Computed values

- Ba2Au2SnAs (space group P-6m2, hexagonal): HSE density of states within about 0.2 eV of the Fermi level 0.428 states/eV per atom
- ZrIrCuAl (space group F-43m, cubic): PET-OMat-S (machine-learned potential) shear modulus (Hill average) 25.26 GPa, Young's modulus (Hill average) 71.97 GPa, elastic constant C11 178.2 GPa, elastic constant C12 149.7 GPa, elastic constant C44 37.01 GPa, Poisson's ratio (Hill average) 0.425
- Ir8NbSn15 (space group F-43m, cubic): HSE density of states within about 0.4 eV of the Fermi level 0.319 states/eV per atom
- SrCrF4 (space group I4/mcm, tetragonal), neutral Sr self-interstitial (Sr_i), 24 atoms per supercell: RS-DDH computed widest gap near the Fermi level 3.631 eV, computed gap between filled and empty levels 3.631 eV, net spin moment of the cell 18 μB, largest spin moment on one atom 4.488 μB
- In3VO4 (space group Imm2, orthorhombic): r²SCAN volume 18.5 Å³/atom
- MgHgS2 (space group I-42d), As substituting for S, 1 in 16: AM05 (remark: doubtful: it includes the strain energy of another functional's geometry) substitution energy 2.45 eV
- K2AlH5 (space group P4/mmm), neutral H vacancy (1-fold site), 32-atom cell, from the pure elements: GGA-PBEsol formation energy 1.31 eV
- ScZnIn (space group P63mc, hexagonal): MACE-MPA-0 (machine-learned potential) elastic constant C44 54.68 GPa, Poisson's ratio (Hill average) 0.231, longitudinal speed of sound in a polycrystal 4.698 km/s, transverse speed of sound in a polycrystal 2.779 km/s, elastic Debye temperature 335.4 K
- antifluorite magnesium germanide (space group Fm-3m, cubic), Br incorporated on the Ge sublattice (Br_Ge), 1/16 substitution: GGA-PBEsol substitution energy 0.89 eV
- Sc2Se3 (space group P21/m), (010) surface, 3.8 Å film: mBEEF (remark: doubtful: it includes the strain energy of another functional's geometry) surface energy 0.40 J/m2
- SrCuGe (space group P-6m2, hexagonal), (11-20) surface, 12.5 Å thick film: HSE computed band gap 0.00 eV
- CoNiCu2 (space group R-3m, rhombohedral): HISS computed band gap 0.00 eV